Simulation summary

SevenNet-l3i5 (machine-learned potential) predicts that the AlNi$_2$Ti$_2$(100) surface (space group P4/mbm) (t$_{film}$ = 6.7 Å) has a surface energy γ of 1.87 J/m2.
PBEsol predicts that a 2D form of ordered GaTe$_{0.5}$Se$_{0.25}$S$_{0.25}$ has an E$_{vac}$ − E$_{CBM}$ of 3.97 eV.
r2SCAN gives the Ru$_5$Zr$_4$Sc(110) surface (space group P4/mmm) (t$_{film}$ = 6.8 Å) an electronic DOS in a window of about ±0.2 eV centered on the Fermi energy of 0.925 states/eV per atom.
r2SCAN+D3(BJ) gives a Zr-on-Ta substitution (4-fold site) in ordered Ta$_5$Ge$_{2.5}$Si$_{0.5}$ (space group F222) (1 out of 20) an electronic DOS in a window of about ±0.4 eV centered on the Fermi energy of 0.313 states/eV per atom.
HSE06 gives a Bi-on-Te substitution in CsTe (space group Pbam) (1 out of 16) a substitutional energy of 1.15 eV.
r2SCAN predicts that a H-on-O substitution (3-fold site) in MnBaS$_2$O$_8$ (space group R-3) (1 out of 32) has a net spin magnetization integrated over the cell of 19 μ_B and a highest spin magnetic moment among all atomic sites of 4.451 μ_B.
r2SCAN predicts that NiCoZr$_2$Sb$_2$ (space group Fdd2) has an a-axis lattice constant of 8.613 Å, a lattice constant b of 8.614 Å and a c of 12.18 Å.
HISS gives a Bi-on-Pt substitution in diplatinum silicide (space group I4/mmm) (1 out of 32) an electronic DOS in a window of about ±0.4 eV centered on the Fermi energy of 0.221 states/eV per atom.
LDA gives WVTi (space group P4/nmm) a calculated E$_{gap}$ of 0.00 eV.
HSE06 gives Zr3Pd4P4 (space group Immm) an electronic DOS in a window of about ±0.4 eV centered on the Fermi energy of 0.267 states/eV per atom.
PBEsol predicts that PtCo (space group I4$_1$/amd) has an a-axis lattice constant of 3.715 Å, a c of 7.514 Å, a calculated density of 16.27 g cm⁻³, an average nearest-neighbor distance ⟨d$_{NN}$⟩ of 2.627 Å and a smallest interatomic separation of 2.627 Å. As measured, PtCo (phase not stated) has a density of 15.7 g/cm³ (X-ray density).
r2SCAN predicts that an Al-on-Ga substitution (site 4 of 4) in Ga$_6$AsSb$_5$ (space group R3) (1 out of 12) has an a-axis lattice constant of 7.394 Å, a c of 21.13 Å, an average of the 4 shortest interatomic distances from the doping site of 2.649 Å and a per-atom volume change ΔV/V$_0$ of 0.227 %.
HSE06 predicts that the (001) surface of La2GaN3 (space group C2/c) (17.8 Å film) has an average nearest-neighbor distance ⟨d$_{NN}$⟩ of 2.101 Å, a slab thickness between the outermost nuclei of 16.82 Å and a smallest interatomic separation of 1.901 Å.
r2SCAN gives a neutral Pd vacancy (11-fold site) in NbPd5Zn (space group P4/mmm) (28-atom cell, from the pure elements) an E$_{form}$ of 1.91 eV.
r2SCAN gives the ZnSc$_6$Se$_5$(010) surface (space group C2/m) (t$_{film}$ = 5.7 Å) a surface energy γ of 0.97 J/m2.
PBEsol predicts that a (100) film of TaWO4 (about 8 Å thick ({001} on the underlying tetragonal axes), with Ru for the outermost Ta) has a highest spin magnetic moment among all atomic sites of 0.098 μ_B.